DFT results

With DFT (r2SCAN), we obtain for VCo5Al4 [P4/mmm] a V 3d contribution to N(EF) in states per eV per V atom of 1.29, a Co 3d contribution to N(EF) in states per eV per Co atom of 0.47 and an Al 3p contribution to N(EF) in states per eV per Al atom of 0.14.
With hybrid DFT (HSE06), we obtain for GeSb2Te4 [Pbam] a calculated lowest direct bandgap of 0.54 eV, a calculated band gap with SOC of 0.38 eV and a calculated minimum direct band gap with spin-orbit coupling of 0.56 eV.
With r2SCAN+U, we obtain for the calcium niobium molybdenum oxide Ca2NbMoO6 [C2/m] a conduction-band density-of-states effective mass of 2.0 m_e, a conduction band effective density of states Nc at 300 K of 7.1e+19 per cm³, a gap to the next-higher conduction band in the same spin channel of 0.14 eV, a hole mass of 3.9 m_e, a hole DOS mass mdh of 5.4 m_e and a NV (300 K) of 3.2e+20 per cm³.
Calculations on the Ti-V-Ga compound TiV2Ga [Ama2] with DFT (r2SCAN) yield a net magnetic moment μ of 0.00 μB/atom.
With r2SCAN with spin–orbit coupling, we obtain for LiAlSi4O10 [P2/c] a VB spin splitting of 0.00 meV, an α (VB spin splitting) of 0.00 eV Å, a SOC-induced conduction-band spin splitting of 0.00 meV and a conduction-band spin-splitting constant α of 0.00 eV Å.
Calculations on the nickel germanide Ni5Ge3 [Cmmm] with DFT (r2SCAN) yield a 400–700 nm absorption cross section per volume of a sphere in water in the small-particle limit of 18 μm²/μm³ and a 700–1350 nm absorption cross section per volume of a sphere in water in the small-particle limit of 6.1 μm²/μm³.
Calculations on the barium yttrium cobalt oxide Ba4YCo3O12 [Cm] with r2SCAN+U yield a number of 2p electrons per oxygen atom in filled states of 5.0 and an occupied O 2p band center relative to the valence band maximum of -2.30 eV.
Calculations on the gallium niobium fluoride GaNbF6 [P312] with DFT (r2SCAN) yield a Bader volume averaged over Ga sites of 24.1 Å³, a Bader volume averaged over Nb sites of 8.5 Å³ and a Bader volume averaged over F sites of 16.9 Å³.